Within LDA on r2SCAN+rVV10 geometries, the short-circuited Pt/o-Hf0.5Zr0.5O2/Pt heterostructure (polar Pca2_1 phase, all layers (111)-oriented) (6 cation planes thick, ordered alloy, fcc Pt strained to fit the film, abrupt single-domain model, polarization counted from cubic fluorite, with 1/2 O added for each outermost cation at its top interface, polarized toward the top interface) (remark: not checked against measurements; an electrode reconstructed; the film became distorted at an interface; an electrode reconstructed in the reference capacitor) is found to have a shift of the top interface's electron barrier from the stoichiometric interface's of 1.07 eV.

a shorted FeCAP made of (001)-oriented Pca21 ZrO2 and (111)-oriented, titanium-terminated TiN electrodes (8 cation planes thick, rock-salt TiN strained to fit the film, abrupt single-domain model, polarization counted from cubic fluorite, with 1 O added for each outermost cation at its top interface, polarized toward the top interface) was studied in TASK on r2SCAN+rVV10 geometries (remark: not checked against measurements; a band edge is near the Fermi level in r2SCAN+rVV10, so carriers may spill into the film in the reference capacitor; electrons in the film probably pin an interface's barrier in the reference capacitor), where its shift of the top interface's electron barrier from the stoichiometric interface's equals 1.22 eV.